crystal & space group & case & functional & remark & surface energy [J/m2] & lab value \\
\hline
ZrPd2Zn2(101) slab & P4/mbm, tetragonal & 10.6 Å thin film & HSE06 & doubtful: it includes the strain energy of another functional's geometry & 1.44 & - \\
Cd2SnO4 & C2/m & (010) surface, 8.2 Å film & mBEEF & doubtful: it includes the strain energy of another functional's geometry & 0.90 & - \\
hexagonal close-packed Al(10-11) slab & - & 19.6 Å thin film & EAM (force field) & - & 0.90 & Al (fcc, Fm-3m): mean surface energy 1.169 J/m² (polycrystal, ultrasonic measurement) \\
MnRhPtAl(110) slab & F-43m, cubic & 4.3 Å thin film & PBEsol & - & 1.90 & - \\